## diamond-cubic germanium, substitutional arsenic impurity
HSE06 results
remark: this method missed its lab check
most positive stable charge state: 1 e
lowest stable defect charge state: 0.00 e

## aqueous cleavage of the Si-Si bond of SiH(OSiH3)2-SiH3 (a cluster model of silicon's native oxide) by HF, with 3 extra explicit water molecules and 1 M etchant, via an associative route
LC-ωPBE-D3(BJ)/SMD//B3LYP-D4 results
remark: this method missed its lab check; the change with temperature is unreliable
log10 of the reaction rate per bond in 1/s from the Eyring equation at 80 °C with 1 M etchant: -3.6

## gaseous SnCl(NH2)3⁺, doublet, cation of: triamidochlorotin
ωB97X-D3(BJ) results
zero-point energy: 2.077 eV

## iridium in Fm3̄m, no. 225, shear plane (111), shear direction [11̄0], remaining stresses zero
PBEsol results
remark: the same calculation in r2SCAN missed its lab check; in r2SCAN an instability sets in before the peak
ideal shear strength (ISS) taken as the first peak in true stress: 23.1 GPa

## Ti₃AlC/a-HfO₂/Ti₃AlC metal–insulator–metal (MIM) stack with (001) electrode faces, interface (2)
HSE06 results
remark: one small model of the interface; run without spin; this method failed its lab check on electron barriers
ΦB,p at the metal/oxide interface: 4.69 eV

## wurtzite Al0.75Sc0.25N with La on 16.7% of the cation sites, (0001) film at +3% biaxial strain, one quasi-random Al28Sc12La8N48 cell, single domain
PBEsol results
remark: not checked against measurements
e33 piezoelectric coefficient: 2.97 C/m2
e31 piezoelectric coefficient: -0.58 C/m2
e15 piezoelectric coefficient: -0.37 C/m2
substrate-clamped piezoelectric coefficient (e31,f): -2.80 C/m2

## Ti_Cu in a-Cu₅₀Ta₅₀, avg. over sites
PBEsol on r²SCAN geometries results
remark: the same calculation in r2SCAN missed its lab check; a learned potential made the glass; only 1 site gave a value; sites were chosen for an easy hop of the host's atom
ΔQ relative to Cu self-diffusion (ΔEm − Eb, vacancy mechanism, Eb > 0 for attraction): -0.37 eV

## CH₄ adsorbate on a bare silicon (100) substrate, p(2×2) buckled-dimer surface, molecular adsorbate, areal density 0.85 nm⁻²
r²SCAN+rVV10 results
Bader charge on the adsorbate (net, positive for electron loss): -0.01 e
adsorption-induced vacuum level shift: -0.10 eV

## wurtzite AlN in P63mc, C on N's site next to a vacancy of N, charge +1, spin 1/2, about Cs symmetry, nucleus: Al with 3 N at 1.90 to 1.92 Å and 1 C at 1.99 Å, 5.98 Å from the atom with the most spin
DD-PBE0 on HSE06 geometries results
²⁷Al nuclear quadrupole coupling constant (NQCC): 2.07 MHz
Voronoi atomic spin population ρ: 0.019 electrons

## tungsten in Im3̄m, no. 229, free-standing 0.8 nm diameter [110] nanowire, 14-atom repeat unit, axial transport at 300 K
PBEsol on rescaled r²SCAN geometries results
remark: not checked against measurements; functionals differ widely on its moments; the k-mesh may miscount a channel
ballistic conductance at -0.2 eV relative to the Fermi level: 8.39 G₀
ballistic conductance at -0.1 eV relative to the Fermi level: 7.41 G₀
ballistic conductance at +0.1 eV relative to the Fermi level: 5.23 G₀
ballistic conductance at +0.2 eV relative to the Fermi level: 6.43 G₀

## Mo substituting for one Co atom at a depth of 0.1 Å in Co/Si-terminated CoSi(100)
RPBE on rescaled rev-vdW-DF2 geometries results
remark: the same calculation in rev-vdW-DF2 missed its lab check on pure metals
segregation energy relative to the equivalent site 4.3 Å below the surface (negative if this site is favored): -0.57 eV

## (0001) surface of wurtzite CoO bearing 5.7 bridging OH groups per square nanometre, representing cobalt native oxide, reaction HfCl4 → HfCl3* + Cl* at a full inhibitor layer of butanethiol (bound by BuSH + OH* → C4H9S* + H2O; 5.7 per nm²), 1.40 nm² periodic slab, gas held at 10 Pa
transition-state theory on r²SCAN+rVV10 results
remark: not checked against measurements; a structure isn't fully relaxed; from a constrained structure, not a true saddle; the final products' energy is unknown; with estimated vibrations
common logarithm of the net per-site reaction rate in s⁻¹ at 150 °C, competition from other reactions ignored: -34.9
common logarithm of the net per-site reaction rate in s⁻¹ at 250 °C, competition from other reactions ignored: -28.4
common logarithm of the net per-site reaction rate in s⁻¹ at 350 °C, competition from other reactions ignored: -24.0